[DFT (r2SCAN)] Lu₆Y₄Te₁₅ in #12, temperature: 300, carriers: electrons, doping: 19: AMSET peak σS² along the most favourable axis divided by σS² along the least favourable axis at equal n-type doping and 300 K = 25.3, maximum figure of merit zT under electron doping at 300 K using an assumed lattice thermal conductivity = 0.39, conduction-band deformation potential = 2.6 eV, ion-clamped dielectric constant passed to AMSET = 8.4
[DFT (r2SCAN)] TlCu14In7Ga6O28 in P-3, temperature: 300, carriers: electrons, doping: 19: AMSET peak σS² along the most favourable axis divided by σS² along the least favourable axis at equal n-type doping and 300 K = 1.1, maximum figure of merit zT under electron doping at 300 K using an assumed lattice thermal conductivity = 0.13, conduction-band deformation potential = 6.8 eV, ion-clamped dielectric constant passed to AMSET = 5.3, static dielectric constant εs (AMSET input) = 9.7
[DFT (r2SCAN)] CsAlAs2SeS4 in P1, temperature: 300, carriers: electrons, doping: 19: AMSET peak σS² along the most favourable axis divided by σS² along the least favourable axis at equal n-type doping and 300 K = 25.4, maximum figure of merit zT under electron doping at 300 K using an assumed lattice thermal conductivity = 0.19, conduction-band deformation potential = 1.2 eV, ion-clamped dielectric constant passed to AMSET = 4.7, static dielectric constant εs (AMSET input) = 7.1, effective energy of the polar optical phonons = 22 meV
[DFT (r2SCAN)] Ba₂TaAs₃ in #62, temperature: 300, carriers: electrons, doping: 19: AMSET peak σS² along the most favourable axis divided by σS² along the least favourable axis at equal n-type doping and 300 K = 31.1, maximum figure of merit zT under electron doping at 300 K using an assumed lattice thermal conductivity = 0.44, conduction-band deformation potential = 3.1 eV, ion-clamped dielectric constant passed to AMSET = 9.4
[DFT (r2SCAN)] GaGeSe in R-3m, temperature: 300, carriers: electrons, doping: 19: AMSET peak σS² along the most favourable axis divided by σS² along the least favourable axis at equal n-type doping and 300 K = 1.0, maximum figure of merit zT under electron doping at 300 K using an assumed lattice thermal conductivity = 0.22, conduction-band deformation potential = 5.1 eV, ion-clamped dielectric constant passed to AMSET = 8.4, static dielectric constant εs (AMSET input) = 10.4, effective energy of the polar optical phonons = 28 meV
[DFT (r2SCAN)] ZnSc₂Se₄ in #227, temperature: 300, carriers: electrons, doping: 19: AMSET peak σS² along the most favourable axis divided by σS² along the least favourable axis at equal n-type doping and 300 K = 1.0, maximum figure of merit zT under electron doping at 300 K using an assumed lattice thermal conductivity = 0.14, conduction-band deformation potential = 1.2 eV, ion-clamped dielectric constant passed to AMSET = 8.0